First-principles data

crystal	symmetry	system	method	result
Rh3CoAl4	P4/mmm	-	r²SCAN	unit-cell parameter a 2.954 Å; c 11.71 Å
Ti2SiAs3	P-4m2	-	GGA-PBEsol	DOS within ~0.4 eV of EF 0.328 states/eV per atom
Y4Ge2N	I4/mmm	(001) surface, 7.5 Å film	HSE	computed Eg 0.00 eV
Tl2Sn2S3	C2/c	In substituting for Sn, 1 in 8	GGA-PBEsol	ΔE_sub 0.58 eV
CuZnAs (110)	No. 216	4.1 Å thick	r²SCAN	mean nearest-neighbour distance 2.416 Å; film thickness t from the outermost nuclear positions 2.733 Å; min. internuclear distance 2.369 Å
orthorhombic tungsten hemicarbide	-	substitutional P impurity at the C site, 12.5% P substitution	r2SCAN-L	DOS within ~0.4 eV of EF 0.517 states/eV per atom
ZrAuGa (11-20)	No. 186	6.5 Å thick	r2SCAN+SOC	DOS within ~0.2 eV of EF 0.898 states/eV per atom
TaSn3S6Se2	-	neutral missing Sn atom (next to 6 S) in a sheet, supercell size: 36 atoms, reference: pure elements	r²SCAN	energy of formation 3.06 eV